First-principles data

PBEsol predicts that ZrMoN2 in P-6m2 (at 7.5 GPa) has a DOS near EF (about ±0.2 eV) of 0.532 states/eV per atom.
r2SCAN gives AlCu in P-1 (-2% uniaxial strain along [001]) a DOS near EF (about ±0.2 eV) of 0.198 states/eV per atom, an E_strained − E_unstrained of 3.972 meV atom⁻¹ and a uniaxial stress (tension positive) of -4.301 GPa.
PBE predicts that hexagonal AgAl in P-6m2 (-1% (0001) biaxial strain) has a DOS near EF (about ±0.2 eV) of 0.232 states/eV per atom and an average Fermi velocity of 10.04 10⁵ m/s.
PW91 predicts that tetragonal NiAl2 in I4/mmm (+2.25% [001]/[100] shear strain) has a DOS near EF (about ±0.2 eV) of 0.256 states/eV per atom, an average Fermi velocity of 8.171 10⁵ m/s, an E_strained − E_unstrained of 2.286 meV atom⁻¹ and a τ of 2.453 GPa.
PBE gives trigonal EuMg2Sb2 in P-3m1 (remark: doubtful) a DOS near EF (about ±0.2 eV) of 0.360 states/eV per atom and a spin polarization near the Fermi level of 90.37 %.
PBE gives CsCl-type TaRu a DOS near EF (about ±0.2 eV) of 1.555 states/eV per atom and an average Fermi velocity of 3.016 10⁵ m/s.
PBE gives PdAuSn2 in P-3m1 (+2% uniaxial strain along [0001]) a DOS near EF (about ±0.2 eV) of 0.352 states/eV per atom, an average Fermi velocity of 9.546 10⁵ m/s, an E_strained − E_unstrained of 2.106 meV atom⁻¹ and a uniaxial stress (tension positive) of 1.753 GPa.
r2SCAN predicts that tetragonal Fe2Ni in I4/mmm has a DOS near EF (about ±0.2 eV) of 0.699 states/eV per atom, an average Fermi velocity of 4.216 10⁵ m/s, a spin polarization near the Fermi level of -59.16 % and a largest on-site spin moment of 2.845 μB.